Computed values

hydroxylated α-cristobalite SiO₂(101) (single silanols, 4.9 OH/nm²), band of the symmetric C-H stretch of CH3 bonded to O (2 modes per cell) at the reacting site after the step O-H* + SiPh(OMe)3 → O-SiPh(OMe)2* + MeOH, 1.6 nm² cell | DFT-PBEsol (remark: not checked against measurements; the product may have lower forms) | IR intensity per cell with the field normal to the surface 49 km/mol
Si(100)-(2×1), with one NH2 and one H on each dimer, and every NH2 on the same side of the row, band of the symmetric N-H stretch of NH2 bonded to Si (the higher in wavenumber of 2 such; one mode per cell) at the reacting site after the step N-H* + MoO2Cl2 → N-MoO2Cl* + HCl, 1.2 nm² cell | DFT-PBEsol (remark: not checked against measurements; the product may have lower forms; rough, from few k-points) | IIR per cell (in-plane, x + y) 14 km/mol